Simulation summary

| Crystal | System | Functional | Remark | (+1/0) charge transition level above the VBM of In₀.₅Ga₀.₅As [eV] |
|---|---|---|---|---|
| Ga dangling bond (backed by two As and one O) with Si in place of the Ga near the interface of Al2O3 on cation-terminated In0.5Ga0.5As(001) | 0.4 Å inside In₀.₅Ga₀.₅As from interface 1, the cation-terminated top In₀.₅Ga₀.₅As (001) surface capped by Al₂O₃ | r2SCAN | one site in one model; the defect moves or rebonds away from this site; the same calculation in HSE06 missed its lab check | 0.12 |